First-principles data

Crystal, Case, Method, Remark, Result
amorphous In-Zn oxide (In:Zn = 1:2), "Zn atom (bonded to 5 O; to 6 O without the defect; 3.41 Å from the defect) at interstitial H (charge -1; as a hydroxyl; nearest metals Zn at 2.2 Å, Zn at 2.4 Å, Zn at 2.5 Å, Zn at 2.5 Å and Zn at 2.6 Å)", HSE06 on r²SCAN geometries, "such values missed their lab check; a learned potential made the glass; it may ionize in a larger cell; metals trap two of the electrons, and in HSE06 such forms are almost never as stable as charge +1; includes a lasting rearrangement of the glass", ⁶⁷Zn NQCC (C_Q) 18.5 MHz
amorphous In-Zn-O with In:Zn = 1:1, "Zn atom (neighbours O at 1.95, 2.02 and 2.02 Å; H at 1.60 Å; nearest metal Zn at 2.77 Å; 1.6 Å from the defect) at an O vacancy holding one H (charge +1; as H on metal; the missing O was bonded to 1 In and 2 Zn; nearest metals Zn at 1.8 Å, Zn at 1.9 Å, In at 2.4 Å, In at 3.4 Å and Zn at 3.5 Å)", LAK on r²SCAN geometries, such values missed their lab check; a learned potential made the glass, ⁶⁷Zn NQCC (C_Q) -17.1 MHz; asymmetry parameter of the nuclear quadrupole interaction 0.16
amorphous In-Zn-O with In:Zn = 2:1, "Zn atom (bonded to 4 O; 2.37 Å from the defect) at interstitial H (charge -1; as a hydroxyl; nearest metals Zn at 2.4 Å, Zn at 2.5 Å, In at 2.7 Å, In at 2.8 Å and In at 3.0 Å)", LAK on r²SCAN geometries, "such values missed their lab check; a learned potential made the glass; metals trap two of the electrons, and in HSE06 such forms are almost never as stable as charge +1; includes a lasting rearrangement of the glass", ⁶⁷Zn NQCC (C_Q) 21.5 MHz
amorphous In-Ga-Zn oxide (In:Ga:Zn = 1:3:2), "Zn atom (bonded to 6 O; to 5 O without the defect; 3.84 Å from the defect) at an O vacancy (charge +2; the missing O was bonded to 2 Ga and 1 Zn; nearest metals Ga at 1.9 Å, Zn at 2.1 Å, Ga at 2.6 Å, Ga at 3.2 Å and Zn at 3.3 Å)", r2SCAN, such values missed their lab check; a learned potential made the glass, ⁶⁷Zn NQCC (C_Q) 22.8 MHz; asymmetry parameter of the nuclear quadrupole interaction 0.29
amorphous In-Zn-O with In:Zn = 1:5, "Zn atom (bonded to 4 O; 3.61 Å from the defect) at an O vacancy holding one H (charge +1; as H on metal; the missing O was bonded to 1 In and 3 Zn; nearest metals Zn at 2.0 Å, Zn at 2.2 Å, In at 2.6 Å, Zn at 2.7 Å and Zn at 3.2 Å)", r2SCAN, such values missed their lab check; a learned potential made the glass, ⁶⁷Zn NQCC (C_Q) -12.2 MHz; asymmetry parameter of the nuclear quadrupole interaction 0.11
amorphous Ga-Zn-O with Ga:Zn = 1:2, "Zn atom (bonded to 4 O; 3.82 Å from the defect) at an O vacancy holding two H (charge 0; as two H on metals; the missing O was bonded to 1 Ga and 3 Zn; nearest metals Zn at 2.0 Å, Ga at 2.2 Å, Zn at 2.3 Å, Zn at 2.3 Å and Ga at 3.3 Å)", LAK on r²SCAN geometries, such values missed their lab check; a learned potential made the glass, ⁶⁷Zn NQCC (C_Q) -16.9 MHz
a-InGaZnO (In:Ga:Zn = 2:1:3), "Zn atom (bonded to 4 O; to 5 O without the defect; 2.31 Å from the defect) at an O vacancy (charge 0; the missing O was bonded to 2 In and 1 Zn; nearest metals In at 2.0 Å, Zn at 2.3 Å, In at 2.6 Å, Zn at 2.6 Å and In at 3.0 Å)", HSE06 on r²SCAN geometries, such values missed their lab check; a learned potential made the glass; it may ionize in a larger cell, ⁶⁷Zn NQCC (C_Q) -22.0 MHz
amorphous In-Ga-Zn oxide (In:Ga:Zn = 1:1:4), "Zn atom (bonded to 4 O at 1.94 to 2.10 Å), defect-free, quenched sample 5", r2SCAN, such values missed their lab check; a learned potential made the glass, ⁶⁷Zn NQCC (C_Q) 29.6 MHz; asymmetry parameter of the nuclear quadrupole interaction 0.27
amorphous InGaZnO4, "Zn atom (bonded to 4 O; 3.09 Å from the defect) at an O vacancy with one H 2.4 Å away (charge -1; as H on metal; the missing O was bonded to 3 In and 1 Ga; the metals nearest to the vacant site are Ga at 1.4 Å, In at 1.9 Å, In at 2.1 Å, In at 2.5 Å and Ga at 3.4 Å)", r2SCAN, "such values missed their lab check; a learned potential made the glass; it may ionize in a larger cell; metals trap two of the electrons, and in HSE06 such forms are almost never as stable as charge +1", ⁶⁷Zn NQCC (C_Q) -17.1 MHz; asymmetry parameter of the nuclear quadrupole interaction 0.60
amorphous Ga-Zn-O with Ga:Zn = 1:1, "Zn atom (bonded to 4 O; 3.69 Å from the defect) at an O vacancy (charge 0; the missing O was bonded to 3 Ga; nearest metals Ga at 1.5 Å, Ga at 1.9 Å, Ga at 2.1 Å, Zn at 3.2 Å and Zn at 3.6 Å)", HSE06 on r²SCAN geometries, such values missed their lab check; a learned potential made the glass; includes a lasting rearrangement of the glass, ⁶⁷Zn NQCC (C_Q) -17.6 MHz
amorphous Ga-Zn-O with Ga:Zn = 1:5, "Zn atom (bonded to 4 O; 3.65 Å from the defect) at interstitial H (charge -1; as H on metal; nearest metals Zn at 1.7 Å, Ga at 1.8 Å, Zn at 2.2 Å, Zn at 3.0 Å and Zn at 3.1 Å)", LAK on r²SCAN geometries, such values missed their lab check; a learned potential made the glass; usually not the lowest form at this charge, ⁶⁷Zn NQCC (C_Q) 25.6 MHz
a-InGaZnO (In:Ga:Zn = 1:2:1), "Zn atom (neighbours O at 1.94, 1.95, 2.02 and 2.05 Å; nearest metal Ga at 2.97 Å; 2.21 Å from the defect) at interstitial H (charge +1; as a hydroxyl; nearest metals Zn at 2.2 Å, Zn at 2.6 Å, Ga at 2.7 Å, Ga at 2.8 Å and In at 2.9 Å)", HSE06 on r²SCAN geometries, such values missed their lab check; a learned potential made the glass, ⁶⁷Zn NQCC (C_Q) 19.1 MHz; asymmetry parameter of the nuclear quadrupole interaction 0.66
amorphous In-Ga-Zn oxide (In:Ga:Zn = 2:1:2), "Zn atom (bonded to 4 O at 1.89 to 2.02 Å), defect-free, quenched sample 5", r2SCAN, "such values missed their lab check; a learned potential made the glass; the sign means little, as η is near 1", ⁶⁷Zn NQCC (C_Q) -15.7 MHz; asymmetry parameter of the nuclear quadrupole interaction 1
amorphous Ga-Zn oxide (Ga:Zn = 2:1), "Zn atom (with a share of the trapped electrons; neighbours O at 1.96, 2.00 and 2.05 Å; nearest metal Ga at 2.49 Å; 1.58 Å from the defect) at an O vacancy (charge 0; the missing O was bonded to 2 Ga and 1 Zn; nearest metals Ga at 1.5 Å, Ga at 1.6 Å, Zn at 1.6 Å, Zn at 3.7 Å and Ga at 3.8 Å)", HSE06 on r²SCAN geometries, such values missed their lab check; a learned potential made the glass, ⁶⁷Zn NQCC (C_Q) -7.7 MHz; asymmetry parameter of the nuclear quadrupole interaction 0.46
a-InGaZnO (In:Ga:Zn = 1:3:6), "Zn atom (bonded to 4 O; 2.95 Å from the defect) at an O vacancy holding one H (charge -1; as H on metal; the missing O was bonded to 1 In, 1 Ga and 2 Zn; nearest metals Zn at 1.6 Å, Zn at 1.8 Å, Ga at 2.2 Å, In at 2.3 Å and Zn at 2.6 Å)", HSE06 on r²SCAN geometries, "such values missed their lab check; a learned potential made the glass; it may ionize in a larger cell; metals trap two of the electrons, and in HSE06 such forms are almost never as stable as charge +1", ⁶⁷Zn NQCC (C_Q) 19.2 MHz
amorphous In-Zn-O with In:Zn = 1:3, "Zn atom (bonded to 3 O; to 4 O without the defect; 2.96 Å from the defect) at interstitial H (charge -1; as H on metal; nearest metals Zn at 1.6 Å, Zn at 1.9 Å, In at 2.2 Å, Zn at 3.0 Å and Zn at 3.1 Å)", LAK on r²SCAN geometries, such values missed their lab check; a learned potential made the glass; usually not the lowest form at this charge, ⁶⁷Zn NQCC (C_Q) 51.5 MHz
a-InGaZnO (In:Ga:Zn = 3:1:2), "Zn atom (bonded to 4 O; 2.64 Å from the defect) at interstitial H (charge -1; as a hydroxyl; nearest metals Zn at 2.6 Å, In at 2.8 Å, Ga at 2.8 Å, In at 2.8 Å and Zn at 2.9 Å)", r2SCAN, "such values missed their lab check; a learned potential made the glass; it may ionize in a larger cell; metals trap two of the electrons, and in HSE06 such forms are almost never as stable as charge +1", ⁶⁷Zn NQCC (C_Q) -27.7 MHz; asymmetry parameter of the nuclear quadrupole interaction 0.80
amorphous In-Zn oxide (In:Zn = 5:1), "Zn atom (bonded to 4 O; to 5 O without the defect; 3.13 Å from the defect) at an O vacancy (charge 0; the missing O was bonded to 4 In; nearest metals In at 1.9 Å, In at 2.3 Å, In at 2.5 Å, In at 2.7 Å and Zn at 3.1 Å)", HSE06 on r²SCAN geometries, such values missed their lab check; a learned potential made the glass; it may ionize in a larger cell, ⁶⁷Zn NQCC (C_Q) 45.2 MHz
amorphous In-Ga-Zn oxide (In:Ga:Zn = 5:1:3), "Zn atom (bonded to 4 O; 2.37 Å from the defect) at an O vacancy (charge +2; the missing O was bonded to 2 In and 2 Zn; nearest metals In at 2.1 Å, Zn at 2.4 Å, In at 2.5 Å, Zn at 2.7 Å and Zn at 2.9 Å)", r2SCAN, such values missed their lab check; a learned potential made the glass; includes a lasting rearrangement of the glass, ⁶⁷Zn NQCC (C_Q) 28.7 MHz; asymmetry parameter of the nuclear quadrupole interaction 0.84
amorphous Ga-Zn oxide (Ga:Zn = 5:1), "Zn atom (bonded to 4 O at 1.89 to 2.01 Å) (the higher in coupling of 2 such), defect-free, quenched sample 5", r2SCAN, such values missed their lab check; a learned potential made the glass, ⁶⁷Zn NQCC (C_Q) -12.7 MHz; asymmetry parameter of the nuclear quadrupole interaction 0.61
a-InGaZnO (In:Ga:Zn = 3:1:1), "Zn atom (bonded to 4 O; 3.85 Å from the defect) at an O vacancy holding two H (charge 0; as two H on metals; the missing O was bonded to 1 In and 2 Ga; nearest metals Ga at 2.0 Å, Ga at 2.2 Å, In at 2.7 Å, In at 3.4 Å and In at 3.6 Å)", LAK on r²SCAN geometries, such values missed their lab check; a learned potential made the glass, ⁶⁷Zn NQCC (C_Q) -12.9 MHz